cadmium(II) oxide (CdO) (P4₂/mmc, no. 131) was studied in PBE+U, where its electronic DOS in a window of about ±0.4 eV centered on the Fermi energy equals 0.112 states/eV per atom.
Within PET-OMat-S+D3(BJ) (machine-learned potential), ordered Sb₂Se₁.₅Te₁.₅ (P2/m, no. 10) is found to have a bulk modulus B of 37 GPa.
The (11-20) surface of Cd2STe (P3m1) (6.5 Å film) was studied in PET-OMAD-S (machine-learned potential), where its surface formation energy equals 0.2 J m-2.
A substitutional gold impurity at the palladium site in Pt₃PdSi₂ (C222, no. 21) (1 in every 4 substituted) was studied in PBE, where its ΔE_sub equals 1.3 eV.
Al₂Ga₂Te₂SeS (P3m1, no. 156) was studied in LDA, where its effective mass of electrons equals 0.15 mₑ.
A neutral missing oxygen atom (site 3 of 3) in zinc metasilicate (ZnSiO₃) (C2/m, no. 12) (30-atom supercell) was studied in PBE0, where its theoretical largest spacing between adjacent energy levels near the Fermi level equals 5.402 eV and its theoretical energy of the lowest unoccupied state relative to the highest occupied state equals 5.402 eV.
Within optB88-vdW, a substitutional nickel impurity at the cobalt site (site 6 of 7) in Ir₃Co₇ (P3m1, no. 156) (14.3% Ni-doped) is found to have an electronic DOS in a window of about ±0.4 eV centered on the Fermi energy of 1.170 states/eV per atom, a spin polarization near the Fermi level of -21.83 %, a cell spin magnetic moment of 10.34 Bohr magnetons and a maximum local spin moment of 1.630 Bohr magnetons.
Within PBEsol, a neutral cobalt-on-silicon antisite defect (4-fold site) in CoNiSi₄ (R3̄m, no. 166) (vs. pure elements, 24 atoms/cell) is found to have a defect formation energy of 1.3 eV.
ordered Ge₁.₅Sn₁.₅N₄ (C2, no. 5) was studied in PBE+D3(BJ), where its theoretical E_gap equals 0.4 eV.
Within PBE, Nb2CO (P-6m2) (remark: without LO-TO splitting) is found to have an ω_max(Γ) of 627 cm^-1.
Within LDA, a two-dimensional (2D) nanosheet of ordered GaTe₀.₅Se₀.₅ (P3m1, no. 156) (2-layer slab) (remark: doubtful) is found to have a conduction band minimum below the vacuum level of 4.6 eV.
Within r2SCAN0, a substitutional magnesium impurity at the scandium site in Sc₂Ti₂O₇ (C2/m, no. 12) (25% Mg-doped) is found to have a theoretical largest spacing between adjacent energy levels near the Fermi level of 4.787 eV, a theoretical energy of the lowest unoccupied state relative to the highest occupied state of 0.000 eV, a cell spin magnetic moment of 1 Bohr magnetons and a maximum local spin moment of 0.197 Bohr magnetons.